C3H9ClN2O2 (space group P21) by r2SCAN+rVV10 -> energy above hull (E<sub>hull</sub>) 132 meV per atom, atomization energy per atom 4.12 eV/atom, mass density 1.52 g cm⁻³
CuV2(P2O7)2 (space group P21/c) by r2SCAN+U -> energy above hull (E<sub>hull</sub>) 0.0 meV per atom, mass density 3.15 g cm⁻³
RbTlFe<sub>2</sub>Cl<sub>8</sub> (space group #12) by r2SCAN+U+rVV10 -> energy above hull (E<sub>hull</sub>) 26 meV per atom, mass density 3.08 g cm⁻³, E<sub>form</sub> (SOC) -1.266 eV/atom
Ac<sub>2</sub>ZrP<sub>2</sub>N<sub>6</sub> (space group #166) by r²SCAN -> energy above hull (E<sub>hull</sub>) 0.0 meV per atom, atomization energy per atom 5.82 eV/atom, mass density 7.38 g cm⁻³, E<sub>form</sub> (SOC) -1.430 eV/atom